DFT results

Cr2As (P4/nmm), V substituting for Cr (9-fold site), 1 in 16 / PBEsol+DMFT / max. long-lived d moment (PM state) 4.012 Bohr magnetons / maximum equal-time d-shell moment 4.156 Bohr magnetons
monoclinic AgGaSe₂O₈ (C2/m) / AM05 / calculated widest band gap in the vicinity of the Fermi level 1.348 eV / calculated electronic gap between occupied and empty levels 1.348 eV
Sc2Mn2SiGe (Pmn21) / DFT (PBEsol) (remark: not the ground state) / total magnetic moment per atom 0.48 μB per atom
fluorite-type PtAl₂, aluminum-site chromium, 1 in 16 / DFT (PBEsol) / electronic DOS in a window of about ±0.4 eV centered on the Fermi energy 0.412 states/eV per atom / spin polarisation in the vicinity of the Fermi level -1.76 % / total spin moment per cell 3.395 Bohr magnetons / largest atomic spin magnetic moment 3.033 Bohr magnetons